[r²SCAN+SOC] Au4PdSn3 (space group Pmm2, No. 25): density of states within about 0.2 eV of the Fermi energy = 0.402 states/eV per atom